ordered Hf0.25Ti0.75 [P63/mmc] by r2SCAN+rVV10 → mass density 7.26 g cm⁻³, energy above the convex hull of competing phases 43 meV atom⁻¹, energy of cohesion 5.33 eV/atom, electronic density of states at the Fermi level N(E_F) 0.87 per eV per atom
Ca4Fe9O17 [P1] by r2SCAN+U → mass density 4.36 g cm⁻³, energy above the convex hull of competing phases 13 meV atom⁻¹
ScMoB4 [P6/mmm] by DFT (r2SCAN) → mass density 5.54 g cm⁻³, energy above the convex hull of competing phases 74 meV atom⁻¹, energy of cohesion 6.44 eV/atom, electronic density of states at the Fermi level N(E_F) 0.31 per eV per atom
YAuTe2 [P-421m] by DFT (r2SCAN) → mass density 7.77 g cm⁻³, energy above the convex hull of competing phases 62 meV atom⁻¹, energy of cohesion 4.04 eV/atom
HfTiAl [P63/mmc] by DFT (r2SCAN) → mass density 7.76 g cm⁻³, energy above the convex hull of competing phases 19 meV atom⁻¹, energy of cohesion 5.24 eV/atom, electronic density of states at the Fermi level N(E_F) 0.86 per eV per atom
InSbTe4 [C2/m] by r2SCAN+rVV10 → mass density 6.67 g cm⁻³, energy above the convex hull of competing phases 94 meV atom⁻¹, energy of cohesion 2.69 eV/atom, electronic density of states at the Fermi level N(E_F) 0.53 per eV per atom
Sr3Ga2O6 [I4/mmm] by r2SCAN+rVV10 → mass density 5.57 g cm⁻³, energy above the convex hull of competing phases 3 meV atom⁻¹, energy of cohesion 5.33 eV/atom
CuAlTeSe [Cc] by DFT (r2SCAN) → mass density 5.07 g cm⁻³, energy above the convex hull of competing phases 16 meV atom⁻¹, energy of cohesion 3.65 eV/atom
Ni4Au2Si7 [C2/m] by DFT (r2SCAN) → mass density 7.65 g cm⁻³, energy above the convex hull of competing phases -3 meV atom⁻¹, energy of cohesion 4.81 eV/atom, electronic density of states at the Fermi level N(E_F) 0.14 per eV per atom
NpRuGa2 [Cmcm] by DFT (r2SCAN) → mass density 10.89 g cm⁻³, energy above the convex hull of competing phases 54 meV atom⁻¹, energy of cohesion 4.58 eV/atom, electronic density of states at the Fermi level N(E_F) 0.66 per eV per atom
Sr2H3I [P-3m1] by r2SCAN+rVV10 → mass density 4.33 g cm⁻³, energy above the convex hull of competing phases -3 meV atom⁻¹, energy of cohesion 3.10 eV/atom
TmNiSn [Pnma] by r2SCAN+rVV10 → mass density 9.98 g cm⁻³, energy above the convex hull of competing phases -47 meV atom⁻¹, electronic density of states at the Fermi level N(E_F) 0.48 per eV per atom
Ba4CaAu2O8 [I4/mmm] by DFT (r2SCAN) → mass density 7.37 g cm⁻³, energy above the convex hull of competing phases 101 meV atom⁻¹, energy of cohesion 4.69 eV/atom
6H-Ba4Ta2O9 [P63/m] by r2SCAN+rVV10 → mass density 6.69 g cm⁻³, energy above the convex hull of competing phases 0 meV atom⁻¹, energy of cohesion 6.70 eV/atom
WCo2B4 [Immm] by DFT (r2SCAN) → mass density 10.07 g cm⁻³, energy of cohesion 6.31 eV/atom, electronic density of states at the Fermi level N(E_F) 0.22 per eV per atom
Ca3Fe12Ti16VO48 [R3] by r2SCAN+U → mass density 4.71 g cm⁻³, energy above the convex hull of competing phases 49 meV atom⁻¹